Computed values

At the DFT (PBEsol) level, NaGeP (space group P6_3mc, #186) shows a C13 of 17.99 GPa, a C33 of 61.66 GPa, a C44 of 17.60 GPa, a Poisson's ratio (Voigt–Reuss–Hill average) of 0.231, an isotropic aggregate VP of 4.942 km s⁻¹ and a shear sound speed (polycrystalline) of 2.924 km s⁻¹. At the DFT (PBEsol) level, AlScZr2 (space group P4mm, #99) shows a C13 of 82.01 GPa, a C33 of 105.2 GPa, a C44 of 54.62 GPa, a direction-averaged ωp of 3.925 eV, a Drude plasma frequency for light polarized in the basal plane of 4.349 eV and an intraband plasma energy for polarisation parallel to the c axis of 2.898 eV. At the DFT (PBEsol) level, MgCd3SeTe3 (space group P3m1) shows a C13 of 29.30 GPa, a C33 of 68.48 GPa, a C44 of 10.85 GPa, a Poisson's ratio (Voigt–Reuss–Hill average) of 0.359, an isotropic aggregate VP of 3.345 km s⁻¹ and a shear sound speed (polycrystalline) of 1.569 km s⁻¹. At the vdW-DF-cx level, In2SrF4 (space group I4/mmm, #139) shows a C13 of 15.94 GPa, a C33 of 34.65 GPa, a C44 of 19.12 GPa and a Poisson's ratio (Voigt–Reuss–Hill average) of 0.239. At the DFT (PBEsol) level, CaCdAsH (space group P63mc) shows a C13 of 29.98 GPa, a C33 of 73.76 GPa, a C44 of 36.81 GPa, a Poisson's ratio (Voigt–Reuss–Hill average) of 0.232, an isotropic aggregate VP of 4.447 km s⁻¹ and a shear sound speed (polycrystalline) of 2.628 km s⁻¹. According to HSE06 hybrid DFT, BeHgGe2P4 (space group I-4, #82) has a C13 of 59.07 GPa, a C33 of 139.0 GPa, a C44 of 68.85 GPa, a Poisson's ratio (Voigt–Reuss–Hill average) of 0.234, an isotropic aggregate VP of 5.598 km s⁻¹ and a shear sound speed (polycrystalline) of 3.300 km s⁻¹. At the DFT (PBEsol) level, Ba2MgTe2Cl2 (space group I4/mmm, #139) shows a C13 of 21.65 GPa, a C33 of 56.68 GPa, a C44 of 6.22 GPa and an isotropic aggregate VP of 3.276 km s⁻¹. According to HSE06 hybrid DFT, Zn5STe4 (space group I-4, #82) has a C13 of 40.42 GPa, a C33 of 74.18 GPa, a C44 of 34.44 GPa, a Poisson's ratio (Voigt–Reuss–Hill average) of 0.285, an isotropic aggregate VP of 4.015 km s⁻¹ and a shear sound speed (polycrystalline) of 2.201 km s⁻¹. At the DFT (PBEsol) level, Nb2PtCu (space group I4/mmm) shows a C13 of 171.0 GPa, a C33 of 341.5 GPa, a C44 of 128.3 GPa, a direction-averaged ωp of 6.611 eV, a Drude plasma frequency for light polarized in the basal plane of 7.027 eV and an intraband plasma energy for polarisation parallel to the c axis of 5.688 eV. According to DFT (PBEsol), LaPd2Sn (space group R-3m) has a C13 of 61.58 GPa, a C33 of 84.26 GPa, a C44 of 29.52 GPa, a direction-averaged ωp of 5.234 eV, a Drude plasma frequency for light polarized in the basal plane of 5.676 eV and an intraband plasma energy for polarisation parallel to the c axis of 4.213 eV. According to DFT (PBEsol), YInSSe (space group R3m) has a C13 of 23.96 GPa, a C33 of 66.74 GPa, a C44 of 15.43 GPa, a Poisson's ratio (Voigt–Reuss–Hill average) of 0.284, an isotropic aggregate VP of 3.579 km s⁻¹ and a shear sound speed (polycrystalline) of 1.966 km s⁻¹. According to DFT (PBEsol), BeCd2Zn5S8 (space group R3m, #160) has a C13 of 47.90 GPa, a C33 of 145.4 GPa, a C44 of 24.97 GPa, a Poisson's ratio (Voigt–Reuss–Hill average) of 0.326, an isotropic aggregate VP of 5.141 km s⁻¹ and a shear sound speed (polycrystalline) of 2.614 km s⁻¹. According to DFT (PBEsol), RbNaLi2S2 (space group P4mm, #99) has a C13 of 16.44 GPa, a C33 of 31.37 GPa, a C44 of 8.71 GPa, a Poisson's ratio (Voigt–Reuss–Hill average) of 0.266, an isotropic aggregate VP of 4.246 km s⁻¹ and a shear sound speed (polycrystalline) of 2.398 km s⁻¹. According to DFT (PBEsol), WCrSi2C4 (space group P3m1, #156) has a C13 of 130.8 GPa, a C33 of 477.7 GPa, a C44 of 56.00 GPa, a largest single-site spin moment (m_max) of 0.838 Bohr magnetons, a Poisson's ratio (Voigt–Reuss–Hill average) of 0.306 and an isotropic aggregate VP of 7.325 km s⁻¹. According to DFT (PBEsol), LiBeAs (space group P6_3mc, #186) has a C13 of 26.55 GPa, a C33 of 144.2 GPa, a C44 of 64.30 GPa, a Poisson's ratio (Voigt–Reuss–Hill average) of 0.171, an isotropic aggregate VP of 6.449 km s⁻¹ and a shear sound speed (polycrystalline) of 4.063 km s⁻¹. According to DFT (PBEsol), Cd4Zn3Te7 (space group R3m, #160) has a C13 of 29.17 GPa, a C33 of 79.63 GPa, a C44 of 14.85 GPa, a Poisson's ratio (Voigt–Reuss–Hill average) of 0.329, an isotropic aggregate VP of 3.395 km s⁻¹ and a shear sound speed (polycrystalline) of 1.715 km s⁻¹.